| Crystal | Space group | Case | Theory | Surface energy per unit area [J m⁻²] |
|---|---|---|---|---|
| LiCa3Ga3 | #12 | (1 0 -1) face | r2SCAN | 0.67 |
| Sc3AuO | #74 | (0 0 1) face | r2SCAN | 1.72 |
| MgGe(BO3)2 | #148 | (10-14) face | r2SCAN | 0.97 |
| ordered Hg0.25Zn0.75Se | #31 | (1 1 0) face | r2SCAN | 0.30 |
| Sr | Fm-3m | (111) surface | r2SCAN | 0.38 |
| low-temperature Ni3Sn2 | - | (1 0 1) face, no spin | r2SCAN | 1.42 |
| BaMg2F6 | #62 | (0 1 0) face | r2SCAN | 0.64 |
| Na2CuAs | Cmcm | (100) surface | r2SCAN | 0.42 |